formula & case & method & remark & result \\
\hline
rock salt AlN with Li on 4.17% of the cation sites and Ti on 8.33% of the cation sites & stress-free, one quasi-random Al42Ti4Li2N48 cell & HSE06 on r²SCAN+rVV10 geometries & not checked against measurements & VBM relative to wurtzite, aligned at the anions 0.15 eV; CBM offset from the wurtzite phase with alignment at the anions -1.05 eV \\
gas-phase dissociative ionization e⁻ + CH2C≡CH → CHCCH + H⁺ + 2 e⁻ & parent molecule: propargyl radical & B2GP-PLYP-D3(BJ)//ωB97X-D3(BJ) & not checked against measurements; spin-contaminated & E$_{th}$ (thermochemical, 0 K) 17.69 eV \\
substitutional Si on the W site in amorphous W$_2$N & unweighted average over sites & RPBE on r²SCAN geometries & not checked against measurements; a learned potential made the glass; some hops differ from the host atom's; sites were chosen for an easy hop of the host's atom & dopant–vacancy pair binding energy, adjacent W vacancy, positive if attractive 0.00 eV \\
the gas-phase reaction MoO2Cl → MoOCl + O & - & PBE0-D3(BJ) & not checked against measurements & 298 K enthalpy of reaction 586.6 kJ/mol; entropy of reaction at 298 K and 1 bar 142 J/(mol K) \\
isolated neutral Rh–Te atom pair & lowest-energy state found, with respect to the isolated atoms & scalar-relativistic MP2 & not checked against measurements & interaction energy at a separation of 1 Å 263.0 eV; interaction energy at a separation of 1.1 Å 170.3 eV; interaction energy at a separation of 1.2 Å 108.7 eV; interaction energy at a separation of 1.3 Å 68.12 eV; interaction energy at a separation of 1.4 Å 42.13 eV; interaction energy at a separation of 1.5 Å 25.07 eV \\
freestanding (011)-oriented monoclinic ZrO$_2$ (P21/c) thin film with a thickness of 8 cation layers & O adatoms bound as peroxide, 3 per 38 Å² on each surface & r²SCAN+rVV10 & not checked against measurements; rough & triplet energy relative to the singlet 4.1 eV \\
reaction Ru(EtCp)* → Ru(cyclo[C(CHCH3)CHCHCHCH])* + H* on Ru(10-11) & - & r²SCAN+rVV10//rev-vdW-DF2 & the same calculation in rev-vdW-DF2 missed its lab check & activation energy from the adsorbed reactant 0.62 eV \\
3C-SiC:Ge (F-43m, [Ge] = 3.0×10²¹ cm⁻³, 6.25% of C sites) & neutral dopants in a periodic supercell, undoped r2SCAN lattice parameters, without SOC & TASK on r²SCAN geometries & not checked against measurements & number of free carriers per dopant atom in the host bands 0.00 \\